Simulation summary

We ran PBEsol on r2SCAN+rVV10 geometries on a freestanding HfO₂ membrane with (101) faces and 5 cation layers, derived from the tetragonal P42/nmc polymorph (indexed on a 3.6 × 3.6 × 5.2 Å cell, with 3 HCl taken up on each face per 45 Å² cell) (remark: not checked against measurements; it may have no barrier to the lower form; some molecules are loosely bound and turn easily; sensitive to the arrangement of H; only metastable) and found that its absolute value of the vacuum-level discontinuity across the film is 0.00 eV. When a freestanding ZrO₂ membrane with (110) faces and 2 cation layers, derived from the tetragonal P42/nmc polymorph (indexed on a 3.6 × 3.6 × 5.2 Å cell, with 2 H2O taken up on each face per 26 Å² cell) is calculated with PBEsol on r2SCAN+rVV10 geometries (remark: not checked against measurements; sensitive to the arrangement of H), the absolute value of the vacuum-level discontinuity across the film is 0.01 eV. When a free-standing (010) film of 6 cation layers cut from monoclinic (P21/c) Hf0.5Zr0.5O2 (Hf and Zr in alternate planes, with 1 HCl taken up on each face per 27 Å² cell) is calculated with HSE06 on r2SCAN+rVV10 geometries (remark: not checked against measurements; sensitive to the arrangement of H), the absolute value of the vacuum-level discontinuity across the film is 0.05 eV and the shift in bulk-based ionization potential from the bare-slab value (averaged over both surfaces) is 0.17 eV.